r²SCAN+U predicts that monoclinic LiNiF₄ (P2₁/c, #14) (element: Li) has an energy above hull (E_hull) of the Li-free host framework of 69 meV per atom. r²SCAN+U gives monoclinic lithium nickelate (C2/m, #12) (element: Li) an energy above hull (E_hull) of the Li-free host framework of 133 meV per atom. r²SCAN+U predicts that triclinic Li₃Co₂(PO₄)(P₂O₇) (P1, #1) (element: Li) has an energy above hull (E_hull) of the Li-free host framework of 90 meV per atom. DFT-r2SCAN predicts that colquiriite-type LiCaVF₆ (element: Li) has an energy above hull (E_hull) of the Li-free host framework of -5 meV per atom. r²SCAN+U predicts that orthorhombic lithium manganate (Imma, #74) (element: Li) has an energy above hull (E_hull) of the Li-free host framework of 67 meV per atom. r²SCAN+U gives triclinic LiCoVF₇ (P1̄, #2) (element: Li) an energy above hull (E_hull) of the Li-free host framework of 63 meV per atom.